First-principles data

r2SCAN run on Li2NbVF6 [#146], +3.38% shear strain between [0001] and [11-20] (remark: doubtful) finished: mean electron mass = 2.53 electron masses
PBE run on InGa3Al2N6 [P3m1], +2.4% biaxial strain in the (0001) plane finished: mean electron mass = 0.17 electron masses
vdW-DF-C09 run on Li6NbAsO8 [P2], +2% uniaxial strain along [010] finished: mean electron mass = 1.32 electron masses
PBE+D3(BJ) run on H4ScNF4 [#140] finished: mean electron mass = 0.61 electron masses
PBEsol run on ordered Mg0.375Zn0.625S [#6] finished: mean electron mass = 0.20 electron masses
PBEsol run on KInP2O7 [#5] finished: mean electron mass = 0.60 electron masses
PBEsol run on ordered Sn0.75Ge0.25O [#8] finished: mean electron mass = 0.30 electron masses
GLLB-SC run on ordered GeSe0.5Te0.5, freestanding sheet, +1% uniaxial strain in its plane, at right angles to a shortest lattice vector finished: mean electron mass = 0.56 electron masses
rev-vdW-DF2 run on In2VPO8 [#38] finished: mean electron mass = 0.50 electron masses
PBEsol run on CaZrO3 [#99] finished: mean electron mass = 0.64 electron masses
PBEsol run on LuVS4 [#141], -2% uniaxial strain along [110] finished: mean electron mass = 0.50 electron masses
WC run on NaCO2 [#14], +0.5% uniaxial strain along [010] finished: mean electron mass = 2.87 electron masses
vdW-DF run on InGa3Se3S [P3m1] finished: mean electron mass = 0.13 electron masses
LDA run on LiCuCl2 [R-3m], at 6 GPa finished: mean electron mass = 0.38 electron masses
revPBE run on Ba2TiSnO6 [#25] finished: mean electron mass = 0.34 electron masses
r2SCAN run on LiCoOSe [#160], at 3 GPa finished: mean electron mass = 2.09 electron masses